DFT results

| crystal | symmetry | case | functional | remark | core energy relative to the lowest-energy core structure in r2SCAN, average of the Cd and Te cores [eV/Å] |
|---|---|---|---|---|---|
| cadmium(II) telluride | F4̄3m | 30° partial dislocation of Shockley type, Burgers vector 1/6⟨112⟩, line along ⟨110⟩, glide plane (111), core structure: shuffle set, without the glide set's core column, dipole array with cores 21 Å apart | HSE06 on r2SCAN geometries | the same calculation in r2SCAN missed its lab check; the cell has little or no gap, so it may not be converged | 0.247 |